First-principles data

La1 Pd3 Sb2 [No. 12]
functional: DFT-r2SCAN
states at Fermi level with spin-orbit coupling: 0.39 per eV per atom

Ni1 Pt4 Sb3 Sr2 [No. 115]
functional: DFT-r2SCAN
states at Fermi level with spin-orbit coupling: 0.53 per eV per atom

Bi4 Ca1 In2 Sr2 [No. 12]
functional: r2SCAN+rVV10
states at Fermi level with spin-orbit coupling: 0.29 per eV per atom

Ba3Au2Zn2Sb4 [P-3m1]
functional: r2SCAN+rVV10
states at Fermi level with spin-orbit coupling: 0.04 per eV per atom

P1 Pd6 Sr2 Te1 [No. 59]
functional: DFT-r2SCAN
states at Fermi level with spin-orbit coupling: 0.32 per eV per atom

In1 Na1 Sn1 [No. 186]
functional: DFT-r2SCAN
states at Fermi level with spin-orbit coupling: 0.09 per eV per atom

Au1 Ge2 Ir1 La1 [No. 129]
functional: DFT-r2SCAN
states at Fermi level with spin-orbit coupling: 0.48 per eV per atom

FeCuSn4 [I4/mcm]
functional: DFT-r2SCAN
states at Fermi level with spin-orbit coupling: 0.30 per eV per atom

Au6 Sc1 Zn5 [No. 65]
functional: DFT-r2SCAN
states at Fermi level with spin-orbit coupling: 0.30 per eV per atom

Hf2MoSn [P4/mmm]
functional: DFT-r2SCAN
states at Fermi level with spin-orbit coupling: 0.39 per eV per atom

Ag1 Ge1 Se4 Sn2 [No. 10]
functional: DFT-r2SCAN
states at Fermi level with spin-orbit coupling: 0.29 per eV per atom

As2 Sb1 Zr5 [No. 140]
functional: DFT-r2SCAN
states at Fermi level with spin-orbit coupling: 0.45 per eV per atom